Crystal & Space group & System & Method & Bond length r(C–O) in the defect centre [Å] \\
\hline
α-quartz SiO2 & P3221 & Al on Si's site next to C on O's site, charge +1, C1 symmetry & PBEsol at r2SCAN's lattice & 1.286 \\